Simulation summary

Ni3Pd3Rb4S8 (No. 5), +2% biaxial strain in the (001) plane / r2SCAN / electron effective mass 1.12 m_e
N2OTi2 (No. 36) / r2SCAN / electron effective mass 0.91 m_e
Ga2InP3 (No. 119) / PBE+D3(BJ) / electron effective mass 0.10 m_e
cubic perovskite barium titanate, -1.5% biaxial strain in the (001) plane / optB88-vdW / electron effective mass 0.58 m_e; vs measured: BaTiO3 (P4mm): electron mass = 6.5 m_e (n-type)
Al2LaLuO6 (No. 164), at 12 GPa / r2SCAN / electron effective mass 0.41 m_e
InGaO3 (Cm) / PBE / electron effective mass 0.16 m_e
bismuth oxide (Bi2O3) (No. 227) / rev-vdW-DF2 / electron effective mass 0.59 m_e
ordered Mg0.5Zn0.5O (No. 160) / PBEsol+D3(BJ) / electron effective mass 0.24 m_e
ordered Ga0.4Al0.6As (No. 160) / LDA / electron effective mass 0.07 m_e
cadmium diphosphide (CdP2) (No. 98), +4.5% shear strain between [110] and [001] / r2SCAN / electron effective mass 0.32 m_e
Rb3NbO8 (I-42m), on the lattice of K3NbO8 / r2SCAN / electron effective mass 2.19 m_e
HgTiO3 (Imma) / PBEsol / electron effective mass 0.41 m_e
MgO8W2Zn (No. 3) / PBEsol / electron effective mass 1.71 m_e
Al2InO6Sc (No. 146), -1.5% uniaxial strain along [0001] / PBE / electron effective mass 0.41 m_e
hexagonal sodium antimonide, +0.75% biaxial strain in the (0001) plane / r2SCAN / electron effective mass 0.12 m_e
Ge2O6TiZr (No. 99) / PBE / electron effective mass 0.43 m_e
natroxalate (CNaO2), +0.5% uniaxial strain along [010] / PBEsol / electron effective mass 2.89 m_e
hafnium germanate (HfGeO4) (No. 115) / PBEsol / electron effective mass 0.23 m_e
Ga2S2Te (No. 109), +1.2% biaxial strain in the (001) plane / r²SCAN+D3(BJ) / electron effective mass 0.43 m_e
AsBaFZn (No. 129) / PBE (remark: doubtful: the gap is so narrow that the bands may be inverted) / electron effective mass 0.21 m_e
ordered PbS0.5Se0.5, two-dimensional structure / LAK (remark: doubtful) / electron effective mass 0.17 m_e
Mg4PbSeTe4 (No. 160) / LDA / electron effective mass 0.65 m_e
LaSiGeTaO8 (I-4m2), +1.5% biaxial strain in the (100) plane, other dimensions held / PBE (remark: doubtful) / electron effective mass 2.34 m_e
MgO2Sn (No. 99) / rev-vdW-DF2 (remark: doubtful) / electron effective mass 0.53 m_e